First-principles data

According to DFT (r2SCAN), a (111)-oriented surface of HfCr2 in Fd-3m (half a layer of Cr termination above Hf) has an isotropic part of the surface stress tensor (positive for tension) of -0.4 N/m.

According to DFT (r2SCAN), a (100)-oriented surface of Y5Ir2In4 in Pbam (Y termination above In) has an isotropic part of the surface stress tensor (positive for tension) of 0.5 N/m.

According to r²SCAN+rVV10, a (201)-oriented surface of Ca3MgTe4 in Cmmm (Te termination above Ca3MgTe2) has an isotropic part of the surface stress tensor (positive for tension) of 0.8 N/m.

At the DFT (r2SCAN) level, the (100) surface of Nb4NiP in P4/mcc (ending in half a plane of P over Nb) shows an isotropic part of the surface stress tensor (positive for tension) of 2.7 N/m.

According to DFT (r2SCAN), a (101)-oriented surface of NaAlGe in P4/nmm (Na termination above Al) has an isotropic part of the surface stress tensor (positive for tension) of 0.4 N/m.

According to DFT (r2SCAN), the (11-20) surface of 15R-ZnS in R3m (ending in ZnS over ZnS) has an isotropic part of the surface stress tensor (positive for tension) of 0.2 N/m.

At the r²SCAN+rVV10 level, a (110)-oriented surface of vacancy-ordered double perovskite Rb2PdI6 (2 I termination above Rb2PdI2) shows an isotropic part of the surface stress tensor (positive for tension) of 0.1 N/m.

According to r²SCAN+rVV10, a (0001)-oriented surface of Zn2GaCr3Te8 in R-3m (half a layer of Ga termination above Zn) has an isotropic part of the surface stress tensor (positive for tension) of 0.2 N/m.

At the r²SCAN+U level, a (001)-oriented surface of K2MnV2O7 in P-42_1m (2 K termination above 2 O) shows an isotropic part of the surface stress tensor (positive for tension) of -0.4 N/m.

At the DFT (r2SCAN) level, a (001)-oriented surface of Ruddlesden-Popper Sr3Fe2O7 (O termination above Sr) shows an isotropic part of the surface stress tensor (positive for tension) of 0.8 N/m.

According to r²SCAN+rVV10, a (010)-oriented surface of K3CeP2S8 in P2_1/c (K termination above K and S) has an isotropic part of the surface stress tensor (positive for tension) of 0.2 N/m.

At the DFT (r2SCAN) level, a (100)-oriented surface of NaCl-type SnS (SnS termination above SnS) shows an isotropic part of the surface stress tensor (positive for tension) of 0.4 N/m.

According to r²SCAN+rVV10, a (10-10)-oriented surface of LiClO4·3H2O in P6_3mc (half a layer of Li termination above 2 H) has an isotropic part of the surface stress tensor (positive for tension) of 0.0 N/m.

At the DFT (r2SCAN) level, the (101) surface of HfVGe in I4/mmm (ending in half a plane of V over Hf) shows an isotropic part of the surface stress tensor (positive for tension) of 0.7 N/m.

At the DFT (r2SCAN) level, a (10-10)-oriented surface of LaAuSn in P6_3mc (AuSn termination above 2 La) shows an isotropic part of the surface stress tensor (positive for tension) of 0.2 N/m.

At the DFT (r2SCAN) level, the (100) surface of Sc6InS3 in P21/m (ending in In over Sc) shows an isotropic part of the surface stress tensor (positive for tension) of 1.0 N/m.

At the r²SCAN+rVV10 level, a (100)-oriented surface of Ge3SeS2 in P2_1/m (Ge termination above Se and GeS) shows an isotropic part of the surface stress tensor (positive for tension) of 0.5 N/m.

At the DFT (r2SCAN) level, a (100)-oriented surface of RhPdP in Pnma (Pd termination above Rh) shows an isotropic part of the surface stress tensor (positive for tension) of 1.6 N/m.

At the DFT (r2SCAN) level, a (010)-oriented surface of BaIr2Si9 in C2/c (half a layer of Si termination above Ba) shows an isotropic part of the surface stress tensor (positive for tension) of 0.8 N/m.

According to DFT (r2SCAN), a (110)-oriented surface of Ba3Bi4O12 in Im-3m (half a layer of Ba2Bi2 termination above O) has an isotropic part of the surface stress tensor (positive for tension) of 1.1 N/m.

According to DFT (r2SCAN), a (101)-oriented surface of LaRhIrGe2 in P4/nmm (half a layer of La termination above RhGe) has an isotropic part of the surface stress tensor (positive for tension) of 2.0 N/m.

According to DFT (r2SCAN), a (0001)-oriented surface of LaRu3B2 in P6/mmm (half a layer of Ru termination above LaB2) has an isotropic part of the surface stress tensor (positive for tension) of 0.2 N/m.

At the DFT (r2SCAN) level, a (001)-oriented surface of Zr4N in Cmce (half a layer of N termination above Zr) shows an isotropic part of the surface stress tensor (positive for tension) of 1.0 N/m.

At the DFT (r2SCAN) level, a (20-1)-oriented surface of Ca3Ag4In2 in C2/m (CaAg termination above Ag) shows an isotropic part of the surface stress tensor (positive for tension) of 0.2 N/m.